6-atom Sn cluster on the bare GaAs(110) surface, lowest heaped or upright form by r²SCAN+rVV10 → d_min(Sn-Sn) in the cluster 2.85 Å, shortest distance to a surface Ga atom 2.60 Å, overall charge state of the cluster from Bader charge analysis 0.74 e, μ_spin(cluster), Hirshfeld 0.0 Bohr magnetons, energy to detach the cluster from the support with its shape held frozen (positive if bound) 6.17 eV
a 5-atom Sn cluster on monolayer h-BN, lowest flat-lying form by r²SCAN+rVV10 → d_min(Sn-Sn) in the cluster 2.83 Å, shortest distance to a surface N atom 3.39 Å, overall charge state of the cluster from Bader charge analysis 0.09 e, μ_spin(cluster), Hirshfeld 1.9 Bohr magnetons, energy to detach the cluster from the support with its shape held frozen (positive if bound) 0.76 eV